Simulation summary

MgZn2SSe2 (I-4m2), +3% biaxial strain in the (100) plane / PBEsol (remark: without LO-TO splitting) / highest-frequency Γ mode without LO–TO splitting 326 cm-1
Au (#225), +0.75% [111] uniaxial strain / MS0 / D(E) averaged from about 0.2 eV below to about 0.2 eV above EF 0.281 states/eV per atom / average electron speed at the Fermi level 13.52 10⁵ m/s / Drude plasma energy ħω_p averaged over directions 9.045 eV / intraband plasma frequency ωp (E ∥ ab) 9.079 eV / ωp ∥ c 8.978 eV / directionally averaged resistivity–mean free path product 8.274 10⁻¹⁶ Ω m²; vs lab value: unstrained Au (Fm-3m): plasma energy 9 eV (Drude, interband term separate), plasma energy 9 eV, plasma energy 8.6 eV (Drude model)
Ga1 In1 Se3 (#9) / MGGAC / effective mass of electrons 0.22 mₑ
Cd1 Mg1 Pd3 Si1 (#160), +1.6% [1-100] uniaxial strain / r2SCAN / D(E) averaged from about 0.2 eV below to about 0.2 eV above EF 0.201 states/eV per atom / energy difference ΔE with respect to the unstrained lattice 1.889 meV per atom / stress along the uniaxial loading direction (positive for tension) 2.295 GPa
Co2 Pb3 Sn1 (#42) / LDA (remark: doubtful: the cell and its end members may not have kept one structure) / ΔE_mix vs. I4/mcm CoSn2 and I4/mcm CoPb2 10.25 meV per atom
Bi3 O12 Sb3 W1 (#146) / r²SCAN+D3(BJ) / formation energy per atom -1.57 eV/atom
Bi3 Fe1 O1 (#221) / MACE-MPA-0 (machine-learned potential) (remark: not the ground state) / frequency of the lowest Γ-point optical mode (negative values denote imaginary frequencies) -151.7 cm-1
Cr1 Cu1 Se2 (#160), P = 10 GPa / HSE06 (remark: doubtful) / calculated band gap 0.59 eV
SnGe2O6 (P-31m) / r2SCAN / frequency of the lowest Γ-point optical mode (negative values denote imaginary frequencies) 174.3 cm-1 / mean high-frequency relative permittivity 4.101 / static refractive index n(0) averaged over directions 2.025
Al1 Mg1 Zr2 (#123) / optPBE-vdW / D(E) averaged from about 0.2 eV below to about 0.2 eV above EF 0.855 states/eV per atom / average electron speed at the Fermi level 3.153 10⁵ m/s
Ag1 Ba2 (#140), lattice parameters set to Ca2Ag values / r2SCAN (remark: without LO-TO splitting) / highest-frequency Γ mode without LO–TO splitting 140 cm-1
Mg1 S1 Se1 Zn1 (#186), P = 4 GPa / DD-r²SCANH / calculated Eg (direct) 3.954 eV
C1 Ga2 Mn2 Y1 (#123) / PBEsol+DMFT / largest local d moment surviving at long times in the paramagnet 1.337 μB / highest instantaneous on-site magnetic moment of the d electrons 2.351 μB / m*/m_band 2.825
Se1 Te2 (#160), +2.4% (0001) biaxial strain / r²SCAN+D3(BJ) / lattice constant a 4.161 Å / cell length c 18.98 Å / ρ_calc 5.851 g/cm³ / mean distance to the closest neighbouring atom 2.915 Å / shortest Te–neighbor distance in the first coordination shell 2.862 Å / distance from Te to its farthest first-shell neighbor 3.021 Å
YAlF6 (Fm-3m), -1.5% biaxial strain in the (001) plane / BLYP / energy difference ΔE with respect to the unstrained lattice 5.766 meV per atom / average in-plane stress (σxx + σyy)/2 (tensile > 0) -3.901 GPa
tetragonal PbTiO3, +1% (110) biaxial strain / GW (G0W0 from HSE06) / calculated band gap 3.87 eV